Within r2SCAN on HSE06 geometries, a silicon-on-carbon antisite paired with a vanadium dopant on a silicon site in 4H-SiC (4H polytype, charge +2, spin 1/2, on the hexagonal site of C and the hexagonal site of Si, about Cs symmetry, nucleus: C with 4 Si at 1.89 to 1.95 Å and 1 V at 2.14 Å, 2.14 Å from the atom with the most spin, mean of 2 alike) is found to have a net spin within the atom's Voronoi cell of 0.035 electrons.

A platinum–sodium defect pair (Pt(Si)–Na(i)) in Si (charge 0, spin 1/2, about C1 symmetry, nucleus: Si with 4 Si at 2.35 to 2.50 Å and 1 Na at 2.74 Å, 3.89 Å from the atom with the most spin) was studied in r2SCAN on HSE06 geometries (remark: the ground state is unsure), where its net spin within the atom's Voronoi cell equals 0.035 electrons.

A calcium–silicon defect pair (Ca(Hf)–Si(Hf)) in m-HfO2 (charge -1, spin 1/2, about C1 symmetry, nucleus: Hf with 7 O at 1.99 to 2.27 Å, 2.24 Å from the atom with the most spin) was studied in DD-PBE0 on HSE06 geometries (remark: this charge is never the stable one), where its net spin within the atom's Voronoi cell equals -0.014 electrons.

Within HSE06, a nitrogen–tantalum defect pair (N(O)–Ta(Zr)) in monoclinic ZrO2 (charge +1, spin 1/2, on the O site with 3 Zr at a mean 2.09 Å, about C1 symmetry, nucleus: Zr with 6 O at 2.03 to 2.26 Å and 1 N at 2.25 Å, 2.25 Å from the atom with the most spin) (remark: this charge is never the stable one) is found to have a net spin within the atom's Voronoi cell of -0.008 electrons, a s-projected spin magnetization within the atom's PAW sphere of -0.003 electrons and a d-projected spin magnetization within the atom's PAW sphere of -0.008 electrons.

Within PBEsol on HSE06 geometries, a lanthanum–copper defect pair (La(Al)–Cu(i)) in alpha-Al2O3 (R-3c) (charge +3, spin 1, about C1 symmetry, nucleus: La with 9 O at 2.12 to 2.89 Å, part of the defect, 4.09 Å from the atom with the most spin) is found to have a net spin within the atom's Voronoi cell of 0.006 electrons.

Within r2SCAN on HSE06 geometries, a carbon–magnesium defect pair (C(N)–Mg(Si)) in β-Si3N4 (charge 0, spin 1/2, on the N site with 3 Si at a mean 1.73 Å, about C1 symmetry, nucleus: Si with 3 N at 1.71 to 1.73 Å and 1 C at 1.91 Å, 1.91 Å from the atom with the most spin, the lower in isotropic coupling's size of 2 such) is found to have a net spin within the atom's Voronoi cell of 0.003 electrons.

An iron–sulfur defect pair (Fe(Ga)–S(N)) in GaN (charge +1, spin 5/2, about C3v symmetry, nucleus: Fe with 3 N at 1.93 Å and 1 S at 2.29 Å, part of the defect and with the most spin) was studied in PBEsol on HSE06 geometries, where its net spin within the atom's Voronoi cell equals 3.739 electrons.

A phosphorus–vacancy defect pair (P(In)–V(In)) in InP (charge 0, spin 1/2, about Cs symmetry, nucleus: In with 4 P at 2.55 to 2.57 Å, 2.55 Å from the atom with the most spin) was studied in PBEsol on HSE06 geometries (remark: a lower, rearranged state exists), where its net spin within the atom's Voronoi cell equals 0.005 electrons.

A tin dopant on a phosphorus site in GaP (charge +1, spin 1, about C3v symmetry, nucleus: Ga with 4 P at 2.35 to 2.38 Å, 5.98 Å from the atom with the most spin, mean of 6 alike) was studied in DD-PBE0 on HSE06 geometries (remark: the ground state is unsure), where its net spin within the atom's Voronoi cell equals 0.016 electrons.

Within DD-PBE0 on HSE06 geometries, a fluorine–nitrogen defect pair (F(O)–N(O)) in cubic Y2O3 (charge -1, spin 1/2, about C1 symmetry, nucleus: Y with 6 O at 2.28 to 2.34 Å, 3.84 Å from the atom with the most spin) (remark: this charge is never the stable one) is found to have a net spin within the atom's Voronoi cell of 0.116 electrons.

Within PBEsol on HSE06 geometries, P on Si's site next to S on O's site in alpha-quartz SiO2 (P3221) (charge 0, spin 1/2, about C1 symmetry, nucleus: Si with 3 O at 1.61 to 1.62 Å and 1 S at 2.06 Å, 3.32 Å from the atom with the most spin) (remark: this charge is never the stable one) is found to have a net spin within the atom's Voronoi cell of 0.010 electrons.

Within HSE06, a nitrogen–tungsten defect pair (N(O)–W(Hf)) in ordered Hf0.5Zr0.5O2 (Pc) (polar orthorhombic phase, Hf and Zr in alternate (001) planes, charge -1, spin 1, on the O site with 2 Hf and 2 Zr at a mean 2.19 Å, about C1 symmetry, nucleus: Zr with 6 O at 2.07 to 2.27 Å and 1 N at 2.09 Å, 3.4 Å from the atom with the most spin) is found to have a net spin within the atom's Voronoi cell of 0.012 electrons, a s-projected spin magnetization within the atom's PAW sphere of 0.003 electrons and a d-projected spin magnetization within the atom's PAW sphere of 0.009 electrons.

Sodium at a substitutional site in C (Fd-3m) (charge 0, spin 3/2, about Td symmetry, nucleus: C with 4 C at 1.52 to 1.54 Å, 3.67 Å from the atom with the most spin, mean of 12 alike) was studied in r2SCAN on HSE06 geometries, where its net spin within the atom's Voronoi cell equals 0.010 electrons.

Within DD-PBE0 on HSE06 geometries, Zn on Hf's site in HfSiO4 (I41/amd) (charge -1, spin 1/2, about Cs symmetry, nucleus: Si with 4 O at 1.57 to 1.67 Å, 1.67 Å from the atom with the most spin) (remark: this charge is never the stable one) is found to have a net spin within the atom's Voronoi cell of -0.014 electrons.

Ga on Sn's site next to Ga on Sn's site in rutile SnO2 (P42/mnm) (charge -1, spin 1/2, about Cs symmetry, nucleus: Sn with 6 O at 2.06 to 2.08 Å, 4.68 Å from the atom with the most spin) was studied in r2SCAN on HSE06 geometries, where its net spin within the atom's Voronoi cell equals -0.001 electrons.

A magnesium–vacancy defect pair (Mg(Ti)–V(O)) in rutile TiO2 (P4_2/mnm) (charge -1, spin 1/2, about C1 symmetry, nucleus: Ti with 6 O at 1.88 to 2.02 Å, 2.93 Å from the atom with the most spin) was studied in r2SCAN on HSE06 geometries, where its net spin within the atom's Voronoi cell equals 0.088 electrons.